DFT results

[r2SCAN (CP2K, on a learned potential's structure)] Σ17(530) grain boundary in Cu (structure 2): RA = 0.217 fΩ m²
[r2SCAN (our DFT code, on a learned potential's structure, lead ang: 27)] Σ = 19 (116) copper grain boundary with C inserted into cavity 1 and a second C substituted for the host atom at the expanded site: RA = 0.395 fΩ m²
[r2SCAN (CP2K, on a learned potential's structure, mesh ang: 28, transmission mesh ang: 130)] a Σ17(410) grain boundary in Cu, second form, with O in hole 1: RA = 0.633 fΩ m²
[r2SCAN (our DFT code, on a learned potential's structure)] a (10-13) grain boundary in Ru with O in hole 1 and O in hole 3: RA = 0.84 fΩ m²
[r2SCAN (our DFT code, on a learned potential's structure, cutoff ev: 500, lead ang: 30, mesh ang: 28, transmission mesh ang: 130)] Ru (10-12) grain boundary with S at interstitial site 1 and O at interstitial site 3: RA = 0.92 fΩ m²
[r2SCAN (CP2K, on a learned potential's structure, mesh ang: 28, transmission mesh ang: 130)] a (20-21) grain boundary in Ru: RA = 0.483 fΩ m²